With MACE-MPA-0 (machine-learned potential), we obtain for Hf2Co3Si4 (hafnium cobalt silicide) (space group P21/c, No. 14) a ΔEf of -0.8 eV per atom. With r2SCAN, we obtain for Nb5MoSi2 (niobium molybdenum silicide) (space group P-4m2, No. 115) a mean atomic volume of 16 Å^3/atom. Calculations on a 2D form of Sc4C2F3 (space group P-3m1, No. 164) (2 layers) with r2SCAN yield a calculated bandgap of 0.0 eV. Calculations on the (010) surface of PtGeSb (space group P21/c) (6.4 Å film) with HSE06 yield an electron affinity χ of 4.3 eV. Calculations on a (11-20)-oriented surface of Rb2O (rubidium oxide) (space group R-3m, No. 166) (6.3 Å film) with MGGAC (remark: doubtful: the cells may differ in a second way, such as a distortion that only some of them made, so their differences needn't come from the stated change) yield an ionisation energy of 1.8 eV. With r2SCAN, we obtain for a neutral vacancy on the Rh sublattice (site 1 of 3) in La2ZrRh4Sb3 (lanthanum zirconium rhodium antimonide) (space group P-4m2, No. 115) (30-atom cell) an electronic density of states near the Fermi level (within about 0.4 eV) of 0.676 states/eV per atom. Calculations on a neutral Ca-on-In antisite in CaNi2In2 (space group I4/mmm) (25-atom cell) with HSEsol yield an electronic density of states near the Fermi level (within about 0.4 eV) of 0.430 states/eV per atom. With mBEEF, we obtain for a neutral vacancy on the vanadium sublattice in TiVSi4 (titanium vanadium silicide) (space group C2/m, No. 12) (36-atom cell, from the pure elements) (remark: doubtful: it includes the strain energy of another functional's geometry) an E_f of 1.5 eV.